Computed values

Task: estimate the HSE06 result for rock salt zirconium mononitride (Fm-3m).
Answer: density of states N(E) averaged over approximately E_F ± 0.2 eV 0.286 states/eV per atom and average band velocity magnitude at E_F 11.74 10⁵ m/s

Task: estimate the HSE06 result for a VPdAu(110) slab (I4mm) (t_film = 5.8 Å).
Answer: density of states N(E) averaged over approximately E_F ± 0.2 eV 0.396 states/eV per atom

Q: What does PBEsol give for an YNiGa2(001) slab (Cmcm) (t_film = 9.9 Å)?
A: The density of states N(E) averaged over approximately E_F ± 0.2 eV is 0.728 states/eV per atom.

Q: What does r2SCAN+SOC give for a Hf2MoZn2(100) slab (Cmmm) (t_film = 5.4 Å)?
A: The density of states N(E) averaged over approximately E_F ± 0.2 eV is 0.903 states/eV per atom.

Task: estimate the r²SCAN result for a ScFe4Si2(001) slab (P42/mnm) (t_film = 5.6 Å).
Answer: density of states N(E) averaged over approximately E_F ± 0.2 eV 0.729 states/eV per atom, electron spin polarization in an energy window around E_F -19.41 % and highest spin magnetic moment among all atomic sites 2.627 μB

Task: estimate the WC result for a V5Ru6Zn(010) slab (Cmmm) (t_film = 18.9 Å).
Answer: density of states N(E) averaged over approximately E_F ± 0.2 eV 0.942 states/eV per atom

Q: What does HSE06 give for an Al8Si(101) slab (I4/mmm) (t_film = 10.8 Å) (remark: doubtful)?
A: The density of states N(E) averaged over approximately E_F ± 0.2 eV is 0.332 states/eV per atom.

Task: estimate the LDA result for a CoIn2(101) slab (I4/mcm) (t_film = 8.4 Å).
Answer: density of states N(E) averaged over approximately E_F ± 0.2 eV 0.898 states/eV per atom